First-principles data

SnPd₆Sb₂ (P-62m), (10-10) face, 6.4 Å film | WC | work function Φ: 4.49 eV
Ni4Au2Si7, (001) film, about 8 Å thick, with Co for the outermost Ni | TM | work function Φ: 4.84 eV
Al₅CoIr₄ (P4/mmm), (1 0 1) face, 11.6 Å film | BEEF-vdW | work function Φ: 4.39 eV
YMg₅Ca₂ (I4/mmm), (1 0 0) face, 10.7 Å film | r²SCAN+D3(BJ)-ATM | work function Φ: 3.36 eV
GaRh₂Mn (Fm-3m), (1 1 0) face, 4.2 Å film | PBEsol+SOC | work function Φ: 4.75 eV
ZnAg₄ (C2/m), (0 0 1) face, 9.0 Å film | HSEsol | work function Φ: 4.07 eV
HgGd (Pm-3m), (1 1 0) face, 13.1 Å film | DFT-PBEsol | work function Φ: 3.46 eV
CuNiZr₂ (P2₁/m), (0 0 1) face, 5.9 Å film | r²SCAN+rVV10+SOC | work function Φ: 3.16 eV
Ni₇Pt₂Co₂ (C2/m), (1 0 0) face, 11.4 Å film | DFT-PBEsol | work function Φ: 5.01 eV
ZrTaC2 (P4/nmm), (100) surface, 9.6 Å film | HISS | work function Φ: 3.49 eV
YbZnPb (P63mc), (10-10) surface, 12.2 Å film | hybrid DFT (HSE06) | work function Φ: 4.18 eV
SnAg₄Pd (C2/m), (0 1 0) face, 6.4 Å film | DFT (r2SCAN) | work function Φ: 4.35 eV
NiCo₂Hf₃Si₃ (P3m1), (11-20) face, 5.9 Å film | BEEF-vdW | work function Φ: 4.30 eV
Au₂Pd (R-3m), (10-11) face, 8.6 Å film | hybrid DFT (HSE06) | work function Φ: 4.97 eV
Fe2Pd8Ag (C2/m), (100) surface, 19.8 Å film | hybrid DFT (HSE06) | work function Φ: 4.31 eV
Al₂Zn₃Pd₂ (C2/m), (1 0 0) face, 8.7 Å film | hybrid DFT (HSE06) | work function Φ: 4.42 eV